{"formula": "AlFe2Mn", "sg": "I4/mmm", "xc": "PET-OMat-S (machine-learned potential)", "atomic volume [Å³/atom]": 11}
{"formula": "NbVCN", "sg": "Pmm2", "case": "at 4 GPa", "xc": "PBE", "atomic volume [Å³/atom]": 10}
{"formula": "Zn3SeTe2", "sg": "P3m1", "case": "+1% biaxial strain in the (0001) plane", "xc": "SevenNet-0 (machine-learned potential)", "atomic volume [Å³/atom]": 28}
{"formula": "HfTi3", "sg": "Imm2", "xc": "PBEsol", "atomic volume [Å³/atom]": 18}